When Ta2Rh2In (space group I4/mmm, No. 139) is calculated with PBEsol+DMFT, the maximum PM-phase persistent d-shell moment is 0.095 μB, the maximum instantaneous local moment of a d shell is 1.214 μB and the m*/m_band is 1.085.

When BaCu2Si (space group R3m, No. 160) is calculated with r2SCAN, the D(E) averaged from about 0.2 eV below to about 0.2 eV above EF is 0.486 states/eV per atom and the mean Fermi velocity ⟨vF⟩ is 4.691 10⁵ m/s.

We ran LDA on Mn2ZnAu3 (space group Cmmm) and found that its total magnetic moment per atom is 0.00 μ_B/atom.

We ran LDA on lithium arsenate (Li3AsO4) (space group P-43n, No. 218) and found that its CBM effective mass is 0.59 m0.